1. fluorinated monoclinic ZrO2(-111), with 18.0 F per nm², top Zr atom (originally bonded to 6 F; already out on the surface, 6.4 Å from its lattice site), in a rebuilt form of the surface, 1.33 nm² cell: r²SCAN+rVV10 (remark: the surface has many rebuilt forms, and lower ones may exist; the surface is metastable, as it has a lower form) atomic charge of Zr from Bader analysis 2.82 e, shortest Zr–surface bond length 2.21 Å
2. amorphous ZrF<sub>4</sub>, top Zr atom (originally bonded to 6 F) carrying 1 NMe2 (the surface has 1 F fewer), 1.39 nm² slab cell: r²SCAN+rVV10 (remark: one site of one small amorphous model) atomic charge of Zr from Bader analysis 2.73 e, total ligand charge from Bader analysis -0.39 e, outward relaxation of the Zr atom 0.01 Å, shortest Zr–surface bond length 2.03 Å, residual coordination number of the Zr atom to the surface 5